4H-SiC (#186), rhodium incorporated on the silicon sublattice, 4H polytype, charge -2, spin 3/2, on the hexagonal site of Si, about C3v symmetry, nucleus: Si with 4 C at 1.83 to 1.90 Å, 3.08 Å from the atom with the most spin, mean of 3 alike; DD-PBE0 on HSE06 geometries; net spin on the atom (in its Voronoi cell) 0.038 electrons
monoclinic ZrO2, cobalt incorporated on the zirconium sublattice, charge -2, spin 3/2, about C1 symmetry, nucleus: Co with 6 O at 2.06 to 2.32 Å, part of the defect and with the most spin; PBEsol on HSE06 geometries; net spin on the atom (in its Voronoi cell) 2.603 electrons
HfO2 (Pca21), Al on Hf's site next to interstitial H, charge -1, spin 1/2, about C1 symmetry, nucleus: Hf with 7 O at 2.04 to 2.26 Å, 3.22 Å from the atom with the most spin; DD-PBE0 on HSE06 geometries (remark: this charge is never the stable one; the electron may be partly the host's own); net spin on the atom (in its Voronoi cell) 0.216 electrons
quartz (SiO2) (#154), gallium-germanium pair (Ga(Si)–Ge(Si)), charge 0, spin 1/2, about C1 symmetry, nucleus: Si with 4 O at 1.60 to 1.62 Å, 3.62 Å from the atom with the most spin; r²SCAN on HSE06 geometries (remark: HSE06, which gave the structure, may spread the hole too far); net spin on the atom (in its Voronoi cell) -0.001 electrons
zincblende GaP, cadmium-magnesium pair (Cd(Ga)–Mg(Ga)), charge -1, spin 1/2, about Cs symmetry, nucleus: P with 2 Ga at 2.30 to 2.31 Å, 1 Mg at 2.49 Å and 1 Cd at 2.52 Å, with the most spin; HSE06 hybrid DFT; net spin on the atom (in its Voronoi cell) 0.347 electrons; net s spin on the atom (in its PAW sphere) 0.007 electrons; net p spin on the atom (in its PAW sphere) 0.200 electrons
diamond cubic Si (#227), magnesium interstitial, charge +1, spin 1/2, about Td symmetry, nucleus: Si with 4 Si at 2.34 to 2.35 Å, 4.84 Å from the atom with the most spin, mean of 4 alike; HSE06 hybrid DFT (remark: probably depends on the cell's size; sensitive to the k-mesh); net spin on the atom (in its Voronoi cell) 0.027 electrons; net s spin on the atom (in its PAW sphere) 0.007 electrons; net p spin on the atom (in its PAW sphere) 0.007 electrons
diamond-cubic Ge (Fd-3m), interstitial Cr, at the measured lattice, charge +1, spin 5/2, about Td symmetry, nucleus: Cr with 10 Ge at 2.57 to 2.86 Å, part of the defect and with the most spin; DD-PBE0 on HSE06 geometries; net spin on the atom (in its Voronoi cell) 3.998 electrons
ZrHfO4 (#7), silicon-silicon pair (Si(Hf)–Si(Hf)), polar orthorhombic phase, Hf and Zr in alternate (001) planes, charge -1, spin 1/2, about C1 symmetry, nucleus: Si with 4 O at 1.66 to 1.70 Å, part of the defect, 3.55 Å from the atom with the most spin; DD-PBE0 on HSE06 geometries (remark: this charge is never the stable one); net spin on the atom (in its Voronoi cell) 0.001 electrons
alpha-Al2O3 (R-3c), La on Al's site next to a vacancy of O, charge +1, spin 1/2, about C1 symmetry, nucleus: Al with 5 O at 1.78 to 2.00 Å, 2.94 Å from the atom with the most spin; DD-PBE0 on HSE06 geometries; net spin on the atom (in its Voronoi cell) 0.159 electrons
zinc-blende GaAs (F-43m), As on Ga's site next to a vacancy of Ga, charge -2, spin 1/2, about Cs symmetry, nucleus: Ga with 4 As at 2.45 to 2.46 Å, 10.23 Å from the atom with the most spin, mean of 2 alike; HSE06 hybrid DFT; net spin on the atom (in its Voronoi cell) 0.007 electrons; net s spin on the atom (in its PAW sphere) 0.003 electrons; net p spin on the atom (in its PAW sphere) 0.003 electrons
wurtzite AlN (P63mc), Ge on Al's site next to Sc on Al's site, charge 0, spin 1/2, about C1 symmetry, nucleus: N with 2 Al at 1.84 to 1.86 Å, 1 Ge at 1.89 Å and 1 Sc at 2.08 Å, 1.89 Å from the atom with the most spin; r²SCAN on HSE06 geometries (remark: this charge is never the stable one); net spin on the atom (in its Voronoi cell) 0.110 electrons
cubic InP (#216), phosphorus-phosphorus pair (P(In)–P(In)), charge +1, spin 1/2, about C1 symmetry, nucleus: P with 3 P at 2.24 to 2.27 Å, part of the defect, 5.02 Å from the atom with the most spin; DD-PBE0 on HSE06 geometries (remark: this charge is never the stable one); net spin on the atom (in its Voronoi cell) 0.004 electrons
β-Si3N4 (P63/m), Ag on Si's site, charge 0, spin 3/2, about Cs symmetry, nucleus: Ag with 4 N at 1.97 to 2.05 Å, part of the defect, 1.97 Å from the atom with the most spin; r²SCAN on HSE06 geometries; net spin on the atom (in its Voronoi cell) 0.703 electrons
zircon-type HfSiO4, aluminum-nitrogen pair (Al(Si)–N(O)), charge +3, spin 1/2, about C1 symmetry, nucleus: Hf with 8 O at 2.00 to 2.41 Å, 3.29 Å from the atom with the most spin; HSE06 hybrid DFT; net spin on the atom (in its Voronoi cell) 0.015 electrons; net s spin on the atom (in its PAW sphere) 0.001 electrons; net p spin on the atom (in its PAW sphere) 0.002 electrons; net d spin on the atom (in its PAW sphere) 0.011 electrons
cubic diamond (C), platinum on a lattice site, charge -1, spin 3/2, about Td symmetry, nucleus: C with 4 C at 1.52 to 1.55 Å, 3.94 Å from the atom with the most spin, mean of 12 alike; r²SCAN on HSE06 geometries; net spin on the atom (in its Voronoi cell) 0.031 electrons
ZrSiO4 (#141), fluorine-lanthanum pair (F(O)–La(Zr)), charge +1, spin 1/2, about C1 symmetry, nucleus: O with 1 Si at 1.66 Å and 2 Zr at 2.21 to 2.30 Å, 2.26 Å from the atom with the most spin; r²SCAN on HSE06 geometries (remark: the defect's images may have set the spin's place); net spin on the atom (in its Voronoi cell) 0.335 electrons